{"formula": "HgZn₂CdSSe₃", "sg": "#8", "case": "(001)-plane biaxial strain: +1.5%", "xc": "DFT-r2SCAN", "V/N [Å³/atom]": 25.2}
{"formula": "ZnRh₂Pt", "sg": "#139", "xc": "r²SCAN+SOC", "V/N [Å³/atom]": 14.0}
{"formula": "Hf₃TaC₄", "sg": "#139", "xc": "DFT-PBEsol", "V/N [Å³/atom]": 11.8}
{"formula": "MoCu₄Al₃", "sg": "#123", "xc": "SevenNet-0 (machine-learned potential)", "V/N [Å³/atom]": 13.3}
{"formula": "In₂NP", "sg": "#156", "case": "P = 0.5 GPa", "xc": "DFT-r2SCAN", "V/N [Å³/atom]": 20.2}
{"formula": "Cd₂HgSTe₂", "sg": "#8", "xc": "PET-OMAD-S (machine-learned potential)", "V/N [Å³/atom]": 30.9}
{"formula": "Li2Tl2STeSe2", "sg": "P1", "xc": "HSEsol", "V/N [Å³/atom]": 26.8}
{"formula": "YAlN₂", "sg": "#156", "case": "under uniaxial strain of +1.5% in the [11̄00] direction", "xc": "PET-OMat-S (machine-learned potential)", "V/N [Å³/atom]": 14.6}
{"formula": "Au2CuSn", "sg": "R3m", "xc": "r²SCAN+D3(BJ)-ATM", "V/N [Å³/atom]": 18.7}
{"formula": "NiSbAs", "sg": "#31", "xc": "DFT (LDA)", "V/N [Å³/atom]": 17.9}
{"formula": "Si2CGe", "sg": "Fmm2", "xc": "GFN1-xTB (tight binding)", "V/N [Å³/atom]": 17.8}
{"formula": "FeNiP", "sg": "#189", "xc": "DFT-PBEsol", "V/N [Å³/atom]": 10.5}